We ran rVV10 on a sheet of Hf2Ti2Se5Te3 (Pm) (3 layers) and found that its work function φ is 5.15 eV.
We ran PBEsol on Ca$_3$PBr$_3$ (#221) and found that its formation enthalpy is -1.89 eV atom⁻¹.